Computed values

* RbAuBr₆ (No. 216): r²SCAN+rVV10 calculated E_g 0.00 eV
* (H3O)2Sr(SO4)2 (C2): r²SCAN+rVV10 calculated E_g 6.06 eV
* CrTi₂O₅ (No. 10): r²SCAN+U calculated E_g 0.82 eV
* perovskite CaCrO₃: PBE calculated E_g 0.00 eV
* CuCd₂InS₄ (No. 121): HSE06 calculated E_g 1.50 eV
* CsAuCl₃ (No. 114): HSE06 calculated E_g 2.50 eV
* lithium orthoantimonate (No. 15): HSE06 calculated E_g 4.82 eV
* TmCo2ScO6 (Pmc21): PBE (remark: 4f levels left out) calculated E_g 0.54 eV
* Cr2AgC (P-6m2): r²SCAN calculated E_g 0.00 eV
* Tl₃CrF₆ (No. 225): r²SCAN+U calculated E_g 3.19 eV
* K₂CuVS₄ (No. 70): DD-r²SCANH with spin-orbit coupling calculated E_g 2.87 eV
* cobalt(II) selenide (No. 216): HSE06 calculated E_g 2.39 eV
* ReCoOs (No. 40), treated as non-magnetic: r²SCAN calculated E_g 0.00 eV
* NaHfON (No. 166): G0W0 with spin-orbit coupling calculated E_g 5.11 eV
* Ga₄B₉N₉Se₄ (No. 156): HSE06 calculated E_g 2.97 eV
* NaCoSi₂O₆ (No. 61): r²SCAN calculated E_g 1.88 eV